| Compound | System | Method | Remark | Result |
|---|---|---|---|---|
| gaseous SnFBr3 | name: tribromofluorotin | binary-encounter-Bethe (BEB) theory on Hartree-Fock orbitals with an ωB97M-V threshold | not checked against measurements | maximum total EI cross section 14.6 Å²; incident electron energy at maximum ionization cross section 68 eV |
| gaseous Mo(C4H6)(CO)4 | name: (butadiene)tetracarbonylmolybdenum | binary-encounter-Bethe (BEB) theory on Hartree-Fock orbitals with an ωB97M-V threshold | not checked against measurements; Hartree-Fock's electronic state may differ from DFT's | maximum total EI cross section 24.5 Å²; incident electron energy at maximum ionization cross section 84 eV |
| gaseous SiH3(SMe) | name: (methanethiolato)silane | binary-encounter-Bethe (BEB) theory on Hartree-Fock orbitals with an ωB97M-V threshold | not checked against measurements | maximum total EI cross section 10.9 Å²; incident electron energy at maximum ionization cross section 64 eV |
| gaseous PhSH | name: benzenethiol | binary-encounter-Bethe (BEB) theory on Hartree-Fock orbitals with an ωB97M-V threshold | - | maximum total EI cross section 16.2 Å² |